[r2SCAN] hexagonal K2HfO3 (space group P63/mcm, #193): theoretical density = 5.58 g/cm3, energy above the lowest-energy combination of other phases = -25 meV/atom, energy of cohesion = 5.49 eV/atom
[r2SCAN+rVV10] monoclinic Pb15CoS48 (space group Cm, #8): computed band gap = 0.31 eV
[r2SCAN] monoclinic MgSbF5 (space group P21/c, #14): atomic volume = 13.7 Å³/atom
[r2SCAN] TaN (space group P63/mmc): magnetic moment per atom = 0.00 μ_B/atom
[the study of adsorption in HSE06 (starting from r2SCAN's structures)] cubic Be4TeO7 (space group F-43m, #216), (110) surface: HSE06 adsorption energy of H2O = -1.37 eV
[r2SCAN] orthorhombic Sr4Au3Zn (space group Pmm2, #25): atomic volume = 29.9 Å³/atom
[r2SCAN] tetragonal RuRh2 (space group I4/mmm, #139), (105) surface: E_surf = 2.65 J m⁻²
[r2SCAN] trigonal MnCo2 (space group P-3m1, #164), interstitial B: single-atom boron binding energy in the host = -0.86 eV, relaxation volume of one B interstitial = 8.7 Å³, M_tot(host cell + one B atom) − M_tot(host cell) = -0.74 μ_B
[r2SCAN] triclinic KAg15Ga16Se24S8 (space group P1, #1), (110) surface: E_surf = 0.37 J m⁻²
[r2SCAN+rVV10] Rb2Ag2HfS4 (space group C222): formation energy = -1.19 eV/atom
[r2SCAN+rVV10] Bi2TeSe2 (space group R3m): K_0 = 32 GPa
[RPBE] tetragonal HfPd5Si (space group P4/mmm, #123) (remark: −0.59 eV on another face): RPBE adsorption energy of H = -0.32 eV
[r2SCAN] tetragonal Sr4ZnO5 (space group I4, #79): formation energy = -2.60 eV/atom
[HSE06] PtSO4 (space group C2/c): computed lowest direct bandgap = 3.68 eV
[r2SCAN] hexagonal Hf2Zr2Al3 (space group P6/mmm, #191): shear modulus G = 88 GPa, Young's modulus (Y) = 211 GPa
[r2SCAN] LaFeRhSi2 (space group I-4m2): maximum local magnetic moment = 1.91 μ_B, spontaneous magnetization = 0.00 T, absolute DOS spin polarization at E_F = 0.00 %, min(E_non-FM) − E_FM = -127 meV per magnetic atom
[PBEsol] β-NaFeO2-type zinc germanium nitride: formation energy = -0.30 eV/atom
[the study of doping limits (r2SCAN, against HSE06's band edges)] AgIn2AsTe2 (space group I-4m2): depth of the n-type pinning level below the bottom of the conduction band = -0.33 eV, p-type doping limit above the VBM = 0.09 eV, lower of the n-type and p-type doping limits = -0.33 eV
[r2SCAN] orthorhombic Li2MgSnS4 (space group Pmn21, #31), (010) surface: VBM depth below vacuum = 6.40 eV
[r2SCAN] trigonal CaBeO2 (space group P3121, #152), neutral O vacancy, O-rich: formation enthalpy = 7.29 eV
[r2SCAN] orthorhombic La5Sn2Bi2 (space group Cmce, #64): K_0 = 48 GPa
[HSE06 with spin-orbit coupling where it matters, at 300 K] MgZn2S3 (space group Cmc21): hole density-of-states effective mass (HSE06) = 1.73 mₑ
[r2SCAN] tetragonal Fe7Ni3 (space group P4/mmm, #123): magnetic moment per atom = 2.14 μ_B/atom [observed: Fe0.7Ni0.3 (alloy): saturation moment per atom 2.272 μB (2 K, mean moment, mainly bcc with minor fcc before annealing)]
[r2SCAN] tetragonal MoBe8Sn4Si3P16 (space group I-4, #82) (remark: the magnetic order is undecided): magnetic moment per atom = 0.06 μ_B/atom